DFT results

[r2SCAN+rVV10] monoclinic (P21/c) HfO2 with Al on 6.25% of the cation sites and Nb on 6.25% of the cation sites, stress-free, one quasi-random Hf28Al2Nb2O64 cell: mean Bader charge of Al = 2.60 e, mean Bader charge of Hf = 2.72 e, mean Bader charge of Nb = 2.89 e, mean Bader charge of O = -1.36 e
[r2SCAN+rVV10] vacancy-compensated Si-doped Al0.67Sc0.33N in the layered hexagonal phase, kept flat, with 12.5% Si and 4.17% vacancies per cation site, stress-free, one quasi-random Al24Sc16Si6N48 cell: mean Bader charge of Al = 2.51 e, mean Bader charge of Sc = 1.88 e, mean Bader charge of Si = 3.11 e, mean Bader charge of N = -2.27 e
[r2SCAN+rVV10] rocksalt-structured AlN with substitutional Yb at a cation fraction of 4.17%, stress-free, one quasi-random Al46Yb2N48 cell: mean Bader charge of Al = 2.54 e, mean Bader charge of Yb = 1.91 e, mean Bader charge of N = -2.51 e
[r2SCAN+rVV10] layered hexagonal Al0.75Sc0.25N doped with 8.33 cat% Y, held flat, clamped to the wurtzite phase's (0001) plane at -2% biaxial strain, one quasi-random Al32Sc12Y4N48 cell: mean Bader charge of Al = 2.51 e, mean Bader charge of Y = 1.92 e, mean Bader charge of Sc = 1.85 e, mean Bader charge of N = -2.29 e